Calculated properties

Crystal, System, Theory, Remark, O K-edge absorption cross section at the 1st of 3 peaks [Mb], Peak absorption cross section at the oxygen K edge (2nd peak out of 3) [Mb], O K-edge NEXAFS cross section at the 3rd of 3 maxima [Mb]
InGaZnO4 in the amorphous phase, "O atom (neighbours Ga at 1.90 Å (which has 4 O), In at 2.24 Å (5 O), In at 2.25 Å (6 O), In at 2.37 Å (5 O)), quenched structure 3, no defects, broadening of 1 eV, energy axis shifted so the ZnO peak matches experiment", LAK with a full core hole on r2SCAN geometries, not checked against measurements; a learned potential made the glass, 1.07, 0.77, 0.32